With HSE06-D3//r²SCAN+rVV10, we obtain for aniline adsorbed on bare In0.5Ga0.5As(110) (coverage 0.69 per nm², intact) (remark: the same calculation in r2SCAN+rVV10 missed its lab check; the alloy is an ordered stand-in) an adsorption energy E$_{ads}$ (negative = exothermic) of -1.50 eV.
With HSE06-D3//r²SCAN+rVV10, we obtain for SiMe4 adsorbed on bare anatase TiO2(101) (molecularly adsorbed at 0.86 per nm²) (remark: not checked against measurements) an adsorption energy E$_{ads}$ (negative = exothermic) of -0.78 eV.
With r²SCAN+rVV10, we obtain for CF$_{4}$/Mo(110), clean surface (molecularly adsorbed at 0.89 per nm²) (remark: this method missed its lab check) an adsorption energy E$_{ads}$ (negative = exothermic) of -0.21 eV.
Calculations on RuCp2 adsorbed on α-cristobalite SiO2(101) with 4.9 single silanols per nm² (molecularly adsorbed at 0.61 per nm²) with rev-vdW-DF2//r²SCAN+rVV10 (remark: the same calculation in r2SCAN+rVV10 missed its lab check) yield an adsorption energy E$_{ads}$ (negative = exothermic) of -0.69 eV.
With ωB97M-V//r²SCAN+rVV10, we obtain for acetone adsorbed on hydroxylated α-Al2O3(0001), with 15.3 bridging OH per nm² (molecularly adsorbed at 0.73 per nm²) (remark: not checked against measurements) an adsorption energy E$_{ads}$ (negative = exothermic) of -0.65 eV.
Calculations on SiCl$_{2}$* on the Si-terminated hexagonal MoSi$_{2}$(10$\bar{1}$1) surface with optB88-vdW//rev-vdW-DF2 (remark: the same calculation in rev-vdW-DF2 missed its lab check; some starts fell apart, so it may be short-lived) yield an E$_{ads}$ (negative if bound) of -2.37 eV and a formation energy relative to HCl(g), SiH$_{4}$(g) and H$_{2}$(g) of -2.63 eV.
With rev-vdW-DF2, we obtain for Rh(211) with adsorbed AlCl3 (remark: this method missed its lab check; some starts fell apart, so it may be short-lived) an E$_{ads}$ (negative if bound) of -3.04 eV and a formation energy relative to Al(s), HCl(g) and H$_{2}$(g) of -6.04 eV.
With r²SCAN+rVV10, we obtain for H(ads) on bare Cu$_{2}$O(111), atomic adsorption (adsorbate loading of 0.81 per nm²) (remark: not checked against measurements; distant slab atoms move, so it may depend on the cell's size; the surface is metastable, as it has a lower form) an adsorption energy E$_{ads}$ (negative = exothermic) of -2.38 eV and an adsorption energy referenced to half a gas-phase H$_{2}$ molecule of -0.04 eV.
With RPBE-D3//r²SCAN+rVV10, we obtain for the CH$_{3}$/m-HfO$_{2}$($\bar{1}$11) adsorption system, fluorinated surface with 18.3 fluorine atoms/nm² (molecularly adsorbed at 0.76 per nm²) (remark: not checked against measurements; the surface is metastable, as it has a lower form) an adsorption energy E$_{ads}$ (negative = exothermic) of -0.20 eV.
With rev-vdW-DF2, we obtain for Cu(dmap)2 adsorbed on Cu(111) (dmap: 1-dimethylamino-2-propoxide) (remark: this method missed its lab check) an E$_{ads}$ (negative if bound) of -2.25 eV and a reaction energy of formation from solid copper and the gases CH$_{4}$, H$_{2}$O, NH$_{3}$ and H$_{2}$ of 8.28 eV.
With CCSD(T)-corrected RPA+rSE//r²SCAN+rVV10, we obtain for TiCl$_{4}$ on a single free h-BN sheet (molecularly adsorbed at 0.74 per nm²) (remark: not checked against measurements) an adsorption energy E$_{ads}$ (negative = exothermic) of -0.38 eV.
With HSE06-D3//r²SCAN+rVV10, we obtain for SiMe2(NMe2)2 adsorbed on hydroxylated hexagonal La2O3(0001), with 10.0 OH per nm² (molecularly adsorbed at 0.83 per nm²) (remark: not checked against measurements; one of several forms of this termination; the surface is metastable, as it has a lower form) an adsorption energy E$_{ads}$ (negative = exothermic) of -1.12 eV.